r²SCAN predicts that Co at the (10-12)[1-210] symmetric tilt grain boundary in hcp Ru (substituting for Ru, 1.46 solute atoms per nm²) has a d$_{min}$(Co-Ru) of 2.49 Å, a Co solute Bader net charge of 0.17 e and an increase in normal expansion over the pure, solute-free grain boundary of -0.05 Å.

r²SCAN predicts that Co_Al substitution at the Σ3 (112)[1$\bar{1}$0] STGB in CsCl-type RuAl (1.15 solute atoms/nm²) has a d$_{min}$(Co-Ru) of 2.48 Å, a d$_{min}$(Co-Al) of 2.99 Å, a Co solute Bader net charge of 0.23 e and an increase in normal expansion over the pure, solute-free grain boundary of 0.00 Å.